optB88-vdW//r2SCAN+rVV10 gives the reaction Hf(NMe2)4 → Hf(NMe2)3* + NMe2* (Hf(NMe2)4 = tetrakis(dimethylamido)hafnium) at a full inhibitor layer of 3-hexyne (bound by hexyne → C6H9* + ½ H2; 2.7 per nm²), less one molecule per cell, on clean (111) surface of copper (A = 1.48 nm² per cell) (remark: not checked against measurements; the inhibitors move aside, over an unknown barrier) a ΔE, separated reactants → adsorbed products of 0.39 eV. RPBE//rev-vdW-DF2 predicts that the reaction CN* → C* + N* on Ru(0001) precovered with 5.9 N per nm² (1.02 nm² cell) (remark: not checked against measurements) has a ΔrE for separately adsorbed species of 0.62 eV. HSE06-D3(BJ)//r2SCAN+rVV10 gives the reaction O-H* + RuO4 → O-RuO3(OH)* at a full inhibitor layer of HCOOH (bound by HCOOH + OH* → CHO2* + H2O; 4.1 per nm²), less one molecule per cell, on OH-terminated amorphous SiO2 (4.1 OH nm⁻²) (A = 1.45 nm² per cell) (remark: not checked against measurements; its electronic state is in doubt; one patch of a glass that a learned potential made; the slab has a lower form) a ΔE, separated reactants → adsorbed products of 1.04 eV. rev-vdW-DF2 gives cyclo[CH2CH2CH2CH2CH2CH2]* + * → cyclo[CH2CH2CH2CH2CH2CH]* + H* over Mo(110) (remark: not checked against measurements) a ΔrE for separately adsorbed species of -0.35 eV. optB88-vdW//rev-vdW-DF2 predicts that SiCl3I(ads) → SiCl2I(ads) + Cl(ads) on Si-terminated Mo3Si(110) (remark: not checked against measurements; an adsorbed state has a lower form, perhaps behind a barrier) has a ΔrE for separately adsorbed species of -1.29 eV. rev-vdW-DF2//r2SCAN+rVV10 gives the reaction MoCl5 → MoCl4* + Cl* at a full inhibitor layer of 1,3-diisopropylimidazol-2-ylidene (bound by IiPr → C9H15N2* + ½ H2; 1.3 per nm²) on clean (110) surface of tungsten (A = 1.48 nm² per cell) (remark: not checked against measurements; other bonds change too; the inhibitors move aside, over an unknown barrier) a ΔE, separated reactants → adsorbed products of -6.15 eV. optB88-vdW//rev-vdW-DF2 predicts that Al(CH3)2Cl(ads) → Al(CH3)2(ads) + Cl(ads) on Al-terminated Al3Ta(110) (remark: this method puts whole depositions too far uphill) has a ΔrE for separately adsorbed species of 0.41 eV. RPBE//rev-vdW-DF2 predicts that SiF2CH3* dissociation into CH3* and SiF2* on the Ni/Si-terminated NiSi(111) surface (remark: not checked against measurements) has a ΔrE for separately adsorbed species of -0.32 eV. RPBE//rev-vdW-DF2 predicts that SiHF* → SiF* + H* on Rh(111) (remark: not checked against measurements) has a ΔrE for separately adsorbed species of -0.83 eV. r2SCAN+rVV10//rev-vdW-DF2 gives Ti(HI)(NH)I* dissociation into Ti(NH)I* and HI* on the N/Ti-terminated TiN(100) surface (remark: this method puts whole depositions too far uphill) a ΔrE for separately adsorbed species of 0.22 eV. RPBE//rev-vdW-DF2 predicts that the reaction Ir(acac)3* + H* → Ir(acac)2* + Hacac* on Ir(211) (Hacac: acetylacetone (enol), acac: acetylacetonate) (remark: this method puts whole depositions too far uphill) has a ΔrE for separately adsorbed species of -1.86 eV.